Computed values

crystal  space group  case  method  remark  result
Zn4SeS3  P-43m  Re on Zn's site, an ordered alloy  r2SCAN  this charge state isn't settled  rhenium Bader net charge at a total defect charge of 0 0.87 e
zinc-blende cadmium(II) sulfide  -  Re substituting for Cd ($\mathrm{Re_{Cd}}$)  r2SCAN  -  rhenium Bader net charge at a total defect charge of +3 1.40 e; rhenium Bader net charge at a total defect charge of +2 1.27 e; rhenium Bader net charge at a total defect charge of +1 1.11 e
InAl3As4  P-43m  Re on In's site, an ordered alloy  r2SCAN  -  rhenium Bader net charge at a total defect charge of +2 0.59 e; rhenium Bader net charge at a total defect charge of +1 0.52 e; rhenium Bader net charge at a total defect charge of 0 0.43 e; rhenium Bader net charge at a total defect charge of -1 0.32 e